Calculated properties

compound  system  method  normal translational energy of GeH₂ at t = 13.3 fs [eV]  normal translational energy of GeH₂ at t = 28.3 fs [eV]  normal translational energy of GeH₂ at t = 46.3 fs [eV]  normal translational energy of GeH₂ at t = 74.8 fs [eV]  normal translational energy of GeH₂ at t = 141.7 fs [eV]  normal translational energy of GeH₂ at t = 222.34 fs [eV]
Si0.5Ge0.5(100)-(2×1), with one H on each dimer atom, then modified (added HF: 3.3 per nm²)  recoil ejection of GeH2 from the surface, kick along the outward normal to the group GeH2 as a whole, which has 2 Ge-Si bonds to the surface and whose Ge lies 3.16 Å below the highest atom, 1.22 nm² cell at 0 K, one trajectory after a recoil of 6.368 eV  r²SCAN molecular dynamics  5.47  3.75  2.03  0.50  0.18  0.14